Calculated properties

V2AgTe4 (P3m1, No. 156) was studied in rev-vdW-DF2, where its heat of formation equals -0.2 eV per atom. LaAu2ZnGe (P4/nmm) was studied in r2SCAN, where its volumetric mass density equals 10.72 g cm⁻³, its mean nearest-neighbour distance equals 2.708 Å, its lattice parameter a equals 4.488 Å, its lattice parameter c equals 10.32 Å and its average distance from the Ge site to its 5 nearest neighbors equals 2.617 Å. Within LDA, Ba2Fe2OSe2Br2 (I4/mmm) is found to have a net magnetization of 0.9 μ_B/atom. Within PBEsol, Co3BiO8 (R-3m, No. 166) (P = 20 GPa) is found to have an atomic volume of 10 Å3/atom. Within PET-OMAD-S (machine-learned potential), ZnSnBi2 (I-42d, No. 122) is found to have an atomic volume of 34 Å3/atom. Within PBEsol, SnSi7 (P-4m2, No. 115) (fixed GeSi7 cell) is found to have a bulk elastic modulus of 108 GPa. Within rev-vdW-DF2, TiMn2Se6 (P-3m1, No. 164) (P = 4 GPa) is found to have a calculated bandgap of 0.0 eV. NbAlF3 (Pm-3m, No. 221) (fixed NbInF3 cell) was studied in r2SCAN, where its density of states within about 0.2 eV of the Fermi energy equals 1.354 states/eV per atom.